Calculated properties

Crystal  Case  Theory  Remark  Shortest Zn-O bond distance [Å]  Maximum Zn–O bond length [Å]
hydroxylated wurtzite ZnO(0001), with 5.6 bridging OH per nm²  surface Zn atom (bonded to 4 O; 1.2 Å below the adsorbate-free surface's top heavy atom; one of 3 alike) beside reacted AlMe2Cl (split into C2H6Al (on O) and Cl (on Zn)), coverage 0.92 per nm²  r2SCAN+rVV10  the slab has an unscreened polarization field; other products may be lower  1.99  2.12
amorphous InGaZnO₄ surface at a coverage of 6.9 OH per nm²  surface Zn atom (bonded to 4 O; 1.9 Å below the adsorbate-free surface's top heavy atom) beside reacted TaCl5 (split into Cl4Ta (on In and O) and Cl (on Ga)), surface concentration Γ = 0.86 nm⁻²  r2SCAN+rVV10  one small patch, and a learned potential made the glass; the surface is metastable, as it has a lower form; other products may be lower  1.90  2.14